According to DFT (LDA), polar orthorhombic (Pca21) Hf₀.₅Zr₀.₅O₂ with Sn on 18.8% of the cation sites (zero stress, single Hf₁₃Zr₁₃Sn₆O₆₄ SQS, single domain, axis 1 ∥ long axis, axis 3 ∥ P (fluorite reference)) (remark: not checked against measurements; uncertain, as one strain is very soft) has a piezoelectric modulus d33 of -4.5 pm/V, a piezoelectric modulus d31 of -6.9 pm/V, a piezoelectric modulus d32 of -1.2 pm/V, a piezoelectric modulus d15 of -5.0 pm/V and a piezoelectric modulus d24 of 5.0 pm/V. According to optB88-vdW//rev-vdW-DF2, Br* + H₂O* → OH* + HBr* on Si-terminated Mo₃Si(110) (remark: not checked against measurements) has a reaction energy with each species adsorbed separately of 0.67 eV. According to RPBE ΔSCF on r²SCAN+rVV10 geometries, a C atom (bonded to 2 F and C) of intact adsorbed hexafluorobutadiene on bare C54-phase TiSi₂(001) (surface coverage 0.64 nm⁻²) (remark: its lab check passed, but had no case like this; the thin slab distorts; the surface is metastable, as it has a lower form; at best metastable, as a reacted form is lower) has a C 1s core-level binding energy (CLBE, Fermi-level reference, aligned to one measured peak) of 288.88 eV. At the r²SCAN+rVV10//rev-vdW-DF2 level, the reaction NHN* → N2* + H* on Mo(111) (remark: the same calculation in rev-vdW-DF2 missed its lab check) shows a forward activation barrier from the adsorbed reactant of 0.83 eV.